Simulation summary

the ligand redistribution MoO2F2(g) + SiCl4(g) → MoO2ClF(g) + SiCl3F(g) was studied in ωB97M-V//ωB97X-D3(BJ) (remark: not checked against measurements), where its enthalpy of reaction at 298 K equals -49.4 kJ/mol, its Gibbs free energy of reaction at 100 °C and 1 bar equals -55.9 kJ/mol, its Gibbs free energy of reaction at 200 °C and 1 bar equals -57.7 kJ/mol, its Gibbs free energy of reaction at 300 °C and 1 bar equals -59.4 kJ/mol and its Gibbs free energy of reaction at 400 °C and 1 bar equals -61.1 kJ/mol. the protonolysis reaction CuI(g) + H2O2(g) → Cu(OOH)(g) + HI(g) was studied in CCSD(T)//ωB97X-D3(BJ) (remark: the same calculation in ωB97M-V missed its lab check on transition metals' reaction enthalpies), where its enthalpy of reaction at 298 K equals 155.0 kJ/mol. the gas-phase silylation MoO2(acac)2 + SiHCl3 → MoO2(SiCl3)(acac) + Hacac (Hacac: acetylacetone (enol), acac: acetylacetonate) was studied in ωB97M-V//ωB97X-D3(BJ) (remark: not checked against measurements; a species has a lower, rearranged form), where its enthalpy of reaction at 298 K equals 80.8 kJ/mol, its Gibbs free energy of reaction at 100 °C and 1 bar equals 69.4 kJ/mol, its Gibbs free energy of reaction at 200 °C and 1 bar equals 66.9 kJ/mol, its Gibbs free energy of reaction at 300 °C and 1 bar equals 64.5 kJ/mol and its Gibbs free energy of reaction at 400 °C and 1 bar equals 62.3 kJ/mol. the gas-phase protolysis WHCp2(OH) + H2O → WCp2(OH)2 + H2 was studied in ωB97M-V//ωB97X-D3(BJ) (remark: this method missed its lab check on transition metals' reaction enthalpies), where its enthalpy of reaction at 298 K equals 5.1 kJ/mol, its Gibbs free energy of reaction at 100 °C and 1 bar equals 19.7 kJ/mol, its Gibbs free energy of reaction at 200 °C and 1 bar equals 23.2 kJ/mol, its Gibbs free energy of reaction at 300 °C and 1 bar equals 26.4 kJ/mol and its Gibbs free energy of reaction at 400 °C and 1 bar equals 29.4 kJ/mol. the gas-phase abstraction Rh(EtCp)(cod) + CH3 → Rh(cyclo[C(CHCH3)CHCHCHCH])(cod) + CH4 (cod: 1,5-cyclooctadiene) was studied in ωB97M-V//ωB97X-D3(BJ) (remark: this method missed its lab check on transition metals' reaction enthalpies), where its enthalpy of reaction at 298 K equals -66.3 kJ/mol, its Gibbs free energy of reaction at 100 °C and 1 bar equals -67.5 kJ/mol, its Gibbs free energy of reaction at 200 °C and 1 bar equals -67.4 kJ/mol, its Gibbs free energy of reaction at 300 °C and 1 bar equals -67.3 kJ/mol and its Gibbs free energy of reaction at 400 °C and 1 bar equals -67.1 kJ/mol. the gas-phase ligand exchange CoCp2 + Al(CH3)3 → Co(CH3)Cp + Al(CH3)2Cp was studied in ωB97M-V//ωB97X-D3(BJ) (remark: not checked against measurements), where its enthalpy of reaction at 298 K equals 96.2 kJ/mol, its Gibbs free energy of reaction at 100 °C and 1 bar equals 82.4 kJ/mol, its Gibbs free energy of reaction at 200 °C and 1 bar equals 78.6 kJ/mol, its Gibbs free energy of reaction at 300 °C and 1 bar equals 74.8 kJ/mol and its Gibbs free energy of reaction at 400 °C and 1 bar equals 70.9 kJ/mol. Within ωB97M-V//ωB97X-D3(BJ), the ligand redistribution PtF6(g) + SiH2Cl2(g) → PtClF5(g) + SiH2ClF(g) (remark: not checked against measurements; strong spin-orbit coupling is left out) is found to have an enthalpy of reaction at 298 K of -123.5 kJ/mol, a Gibbs free energy of reaction at 100 °C and 1 bar of -131.7 kJ/mol, a Gibbs free energy of reaction at 200 °C and 1 bar of -133.9 kJ/mol, a Gibbs free energy of reaction at 300 °C and 1 bar of -136.0 kJ/mol and a Gibbs free energy of reaction at 400 °C and 1 bar of -138.2 kJ/mol. the gas-phase protolysis TaCl2F3 + HCl → TaCl3F2 + HF was studied in r²SCAN-D4//ωB97X-D3(BJ) (remark: the same calculation in ωB97M-V missed its lab check on transition metals' reaction enthalpies), where its enthalpy of reaction at 298 K equals 32.6 kJ/mol. the formation of MoO2F and SiCl3F from MoO2F2 and SiCl3 via gas-phase abstraction was studied in PW6B95-D3(BJ)//ωB97X-D3(BJ) (remark: the same calculation in ωB97M-V missed its lab check on transition metals' reaction enthalpies), where its enthalpy of reaction at 298 K equals -89.7 kJ/mol. Within r²SCAN-D4//ωB97X-D3(BJ), the ligand redistribution MoCl4(g) + GeH4(g) → MoHCl3(g) + GeH3Cl(g) (remark: not checked against measurements) is found to have an enthalpy of reaction at 298 K of 48.6 kJ/mol. the gas-phase addition MoO2Cl2 + SiCl(CH3)3 → MoO(Si(CH3)3(O))Cl3 was studied in PBE0-D3(BJ)//ωB97X-D3(BJ) (remark: not checked against measurements), where its enthalpy of reaction at 298 K equals -31.2 kJ/mol. Within PW6B95-D3(BJ)//ωB97X-D3(BJ), the formation of MoI3 and SiCl3I from MoI4 and SiCl3 via gas-phase abstraction (remark: the same calculation in ωB97M-V missed its lab check on transition metals' reaction enthalpies) is found to have an enthalpy of reaction at 298 K of -67.7 kJ/mol. Within CCSD(T)//ωB97X-D3(BJ), the ligand redistribution Hf(CH3)2I2(g) + Al(CH3)3(g) → Hf(CH3)3I(g) + Al(CH3)2I(g) (remark: not checked against measurements) is found to have an enthalpy of reaction at 298 K of 33.2 kJ/mol. the ligand redistribution RuHF4(g) + AlH3(g) → RuH2F3(g) + AlH2F(g) was studied in ωB97M-V//ωB97X-D3(BJ) (remark: not checked against measurements; a species has a lower, rearranged form; a species is a high-lying doublet, not what would really form), where its enthalpy of reaction at 298 K equals -102.2 kJ/mol, its Gibbs free energy of reaction at 100 °C and 1 bar equals -110.7 kJ/mol, its Gibbs free energy of reaction at 200 °C and 1 bar equals -112.8 kJ/mol, its Gibbs free energy of reaction at 300 °C and 1 bar equals -114.8 kJ/mol and its Gibbs free energy of reaction at 400 °C and 1 bar equals -116.8 kJ/mol. the gas-phase protolysis Hf(N(CH3)2)3Cp + HCl → Hf(N(CH3)2)2CpCl + HN(CH3)2 was studied in PBE0-D3(BJ)//ωB97X-D3(BJ) (remark: the same calculation in ωB97M-V missed its lab check on transition metals' reaction enthalpies), where its enthalpy of reaction at 298 K equals -117.0 kJ/mol. the protonolysis reaction Mo(OH)3Cl2(g) + H2O(g) → Mo(OH)4Cl(g) + HCl(g) was studied in PW6B95-D3(BJ)//ωB97X-D3(BJ) (remark: the same calculation in ωB97M-V missed its lab check on transition metals' reaction enthalpies), where its enthalpy of reaction at 298 K equals 16.1 kJ/mol. Within PBE0-D3(BJ)//ωB97X-D3(BJ), the gas-phase protolysis Rh(MeCp)(chd) + HI → Rh(chd)I + MeCpH (MeCpH: 1-methylcyclopentadiene, chd: 1,3-cyclohexadiene) (remark: the same calculation in ωB97M-V missed its lab check on transition metals' reaction enthalpies) is found to have an enthalpy of reaction at 298 K of 53.3 kJ/mol. Within ωB97M-V//ωB97X-D3(BJ), the gas-phase protolysis TaBr2F3 + HF → TaBrF4 + HBr (remark: this method missed its lab check on transition metals' reaction enthalpies) is found to have an enthalpy of reaction at 298 K of -37.7 kJ/mol, a Gibbs free energy of reaction at 100 °C and 1 bar of -39.9 kJ/mol, a Gibbs free energy of reaction at 200 °C and 1 bar of -40.6 kJ/mol, a Gibbs free energy of reaction at 300 °C and 1 bar of -41.3 kJ/mol and a Gibbs free energy of reaction at 400 °C and 1 bar of -42.0 kJ/mol. the protonolysis reaction RhCl2F(g) + HF(g) → RhClF2(g) + HCl(g) was studied in PW6B95-D3(BJ)//ωB97X-D3(BJ) (remark: the same calculation in ωB97M-V missed its lab check on transition metals' reaction enthalpies), where its enthalpy of reaction at 298 K equals 55.1 kJ/mol. Within ωB97M-V//ωB97X-D3(BJ), the ligand redistribution Nb(CH3)3Cl2(g) + BH3(g) → NbH(CH3)2Cl2(g) + BH2CH3(g) (remark: not checked against measurements) is found to have an enthalpy of reaction at 298 K of -25.3 kJ/mol, a Gibbs free energy of reaction at 100 °C and 1 bar of -36.4 kJ/mol, a Gibbs free energy of reaction at 200 °C and 1 bar of -39.7 kJ/mol, a Gibbs free energy of reaction at 300 °C and 1 bar of -43.0 kJ/mol and a Gibbs free energy of reaction at 400 °C and 1 bar of -46.3 kJ/mol. the formation of ZrCl3 and GeH3Cl from ZrCl4 and GeH3 via gas-phase abstraction was studied in PW6B95-D3(BJ)//ωB97X-D3(BJ) (remark: the same calculation in ωB97M-V missed its lab check on transition metals' reaction enthalpies), where its enthalpy of reaction at 298 K equals 66.9 kJ/mol. the protonolysis reaction SnClF3(g) + HF(g) → SnF4(g) + HCl(g) was studied in ωB97M-V//ωB97X-D3(BJ), where its enthalpy of reaction at 298 K equals 37.0 kJ/mol, its Gibbs free energy of reaction at 100 °C and 1 bar equals 40.0 kJ/mol, its Gibbs free energy of reaction at 200 °C and 1 bar equals 40.7 kJ/mol, its Gibbs free energy of reaction at 300 °C and 1 bar equals 41.5 kJ/mol and its Gibbs free energy of reaction at 400 °C and 1 bar equals 42.3 kJ/mol. Within PW6B95-D3(BJ)//ωB97X-D3(BJ), the gas-phase ligand exchange AlF3 + Al(N(CH3)2)3 → Al(N(CH3)2)F2 + Al(N(CH3)2)2F (remark: not checked against measurements) is found to have an enthalpy of reaction at 298 K of -25.5 kJ/mol. Within PBE0-D3(BJ)//ωB97X-D3(BJ), the homogeneous gas reaction TaCl5 + SiHCl → Ta(SiHCl2)Cl4 (bond insertion) (remark: the same calculation in ωB97M-V missed its lab check on transition metals' reaction enthalpies; an atom bridges the metal and another atom in the product) is found to have an enthalpy of reaction at 298 K of -180.5 kJ/mol. the gas-phase protolysis WO(OH)Cl3 + H2O → WO(OH)2Cl2 + HCl was studied in r²SCAN-D4//ωB97X-D3(BJ) (remark: the same calculation in ωB97M-V missed its lab check on transition metals' reaction enthalpies), where its enthalpy of reaction at 298 K equals -7.5 kJ/mol. Within r²SCAN-D4//ωB97X-D3(BJ), the gas-phase abstraction Cu(P(CH3)3)(acac) + O → Cu(CH3C(O)CHC(CH2)O)(P(CH3)3) + OH (acac: acetylacetonate) (remark: the same calculation in ωB97M-V missed its lab check on transition metals' reaction enthalpies) is found to have an enthalpy of reaction at 298 K of -63.4 kJ/mol. Within ωB97M-V//ωB97X-D3(BJ), the ligand redistribution InF3(g) + BCl3(g) → InClF2(g) + BCl2F(g) (remark: not checked against measurements) is found to have an enthalpy of reaction at 298 K of -122.3 kJ/mol, a Gibbs free energy of reaction at 100 °C and 1 bar of -128.2 kJ/mol, a Gibbs free energy of reaction at 200 °C and 1 bar of -129.7 kJ/mol, a Gibbs free energy of reaction at 300 °C and 1 bar of -131.1 kJ/mol and a Gibbs free energy of reaction at 400 °C and 1 bar of -132.4 kJ/mol. the gas-phase abstraction Ru(acac)3 + OH → Ru(CH3C(O)CHC(CH2)O)(acac)2 + H2O (acac: acetylacetonate) was studied in PBE0-D3(BJ)//ωB97X-D3(BJ) (remark: the same calculation in ωB97M-V missed its lab check on transition metals' reaction enthalpies), where its enthalpy of reaction at 298 K equals -106.4 kJ/mol. the protonolysis reaction Mo(NH2)F5(g) + NH3(g) → Mo(NH2)2F4(g) + HF(g) was studied in PBE0-D3(BJ)//ωB97X-D3(BJ) (remark: the same calculation in ωB97M-V missed its lab check on transition metals' reaction enthalpies), where its enthalpy of reaction at 298 K equals 21.4 kJ/mol. the gas-phase ligand exchange SnCl2 + SiH3N(CH3)2 → Sn(N(CH3)2)Cl + SiH3Cl was studied in PW6B95-D3(BJ)//ωB97X-D3(BJ) (remark: not checked against measurements), where its enthalpy of reaction at 298 K equals 33.3 kJ/mol. Within CCSD(T)//ωB97X-D3(BJ), the gas-phase ligand exchange WH2Br3 + BH3 → WH3Br2 + BH2Br (remark: not checked against measurements; strong spin-orbit coupling is left out) is found to have an enthalpy of reaction at 298 K of 28.9 kJ/mol. Within ωB97M-V//ωB97X-D3(BJ), the gas-phase abstraction Ti(CH3CH(CH3)O)4 + OH → Ti(CH3CH(CH3)O)3(CH3C(CH3)O) + H2O (remark: this method missed its lab check on transition metals' reaction enthalpies) is found to have an enthalpy of reaction at 298 K of -114.0 kJ/mol, a Gibbs free energy of reaction at 100 °C and 1 bar of -120.0 kJ/mol, a Gibbs free energy of reaction at 200 °C and 1 bar of -122.0 kJ/mol, a Gibbs free energy of reaction at 300 °C and 1 bar of -124.1 kJ/mol and a Gibbs free energy of reaction at 400 °C and 1 bar of -126.3 kJ/mol.